{"compound": "low-density amorphous structure of InGaZnO4 at 5.24 grams per cubic centimetre", "system": "O atom (bonded to 1 Ga and 2 Zn; 3.43 Å from the defect) at an O vacancy (charge 0; the missing O was bonded to 1 In and 3 Zn; nearest metals Zn at 1.8 Å, In at 1.9 Å, Zn at 2.3 Å and Zn at 2.7 Å)", "method": "r2SCAN", "remark": "not checked against measurements; a learned potential made the glass; with the core hole its sign may differ", "ΔEB(O 1s, initial state) with respect to the pristine-film O average [eV]": -0.05, "initial-state chemical shift of the O 1s XPS binding energy from the same atom's defect-free value [eV]": -0.10}